Task: estimate the PBE result for a (0 1 0) slab of TiGeSi in P21/c (film 7.3 angstroms in thickness).
Answer: calculated bandgap 0.00 eV

Task: estimate the HSE06@PBE result for a (11-20) slab of MgCdTe2 in P3m1 (film 9.1 angstroms in thickness).
Answer: electron affinity 3.17 eV

Task: estimate the PET-OMat-S (machine-learned potential) result for a (0 1 0) slab of SnS in Pnma (film 4.0 angstroms in thickness).
Answer: surface energy 0.21 J/m^2

Task: estimate the PBEsol result for a (0 0 1) slab of Pd2Au in Cmcm (film 5.9 angstroms in thickness).
Answer: work function 5.32 eV

Q: What does LDA give for vanadium on the W site (site 2 of 4) in W2S3Se in P3m1 (V doping level: 25%) (remark: doubtful: the moment doesn't fit the electron count, so bands are partly filled on this k-mesh)?
A: The total spin moment per cell is 0.531 Bohr magnetons and the maximum atom-resolved spin moment is 0.449 Bohr magnetons.

Q: What does LDA give for a (0 0 1) slab of ZrTiO4 in P2/c (film 7.6 angstroms in thickness)?
A: The ionization energy is 6.18 eV.

Task: estimate the MS2 result for marcasite-type NiSb2.
Answer: near-Fermi-level density of states (DOS, window half-width ≈ 0.4 eV) 0.430 states/eV per atom

Task: estimate the LDA result for a (0001) slab of TaGe2 (thickness ~9 Å, Al replacing the outermost Ge atoms).
Answer: near-Fermi-level density of states (DOS, window half-width ≈ 0.2 eV) 0.673 states/eV per atom